crystal  symmetry  functional  bulk modulus [GPa]
As4 Ga7 Sb3  R3  PET-OMAD-S (machine-learned potential)  55